Calculated properties

Crystal  Symmetry  System  Theory  Result
rhombohedral Mg2Mn3S2Te3  R3m, no. 160  -  HSE06  net magnetic moment 1.50 μB/atom
monoclinic LaLu3O9Y2  Cm, no. 8  -  PBE0  computed smallest direct gap 6.285 eV
monoclinic BMnPb  P2_1/m, no. 11  ↑↓↑↓ spin order  r2SCAN  net magnetic moment 0.00 μB/atom
tetragonal copper(II) selenide  I4/m, no. 87  -  SCAN  density of states within about 0.2 eV of the Fermi level 0.349 states/eV per atom